Computed values

monoclinic HfO2 [P21/c], Mg_Hf-V_O complex, charge state -2, at the O site coordinated by 4 Hf at 2.14–2.25 Å
functional: r2SCAN meta-GGA
remark: the vacancy's electrons may be shared out unevenly
Bader charge of one Hf atom 3.0 Å from the defect center: 2.27 e
avg. Bader charge (3 O sites, 3.1 Å from defect center): -1.33 e
Bader charge of one Hf atom 3.3 Å from the defect center: 2.63 e
avg. Bader charge (2 O sites, 3.4 Å from defect center): -1.37 e
Bader charge of one O atom 4.2 Å from the defect center: -1.30 e

ordered Hf0.5Zr0.5O2 [Pc], V_O center, polar orthorhombic phase, Hf and Zr in alternate (001) planes, charge -2, on the O site with 2 Hf at 2.13 to 2.25 Å and 2 Zr at 2.13 to 2.26 Å, atom: Hf with 6 O at 2.06 to 2.25 Å, 2.1 Å from the defect
functional: r2SCAN meta-GGA
remark: the vacancy's electrons may be shared out unevenly
ground-state partial charge on hafnium from Bader analysis: 2.03 e
change in Hf Bader charge relative to the perfect crystal: -0.63 e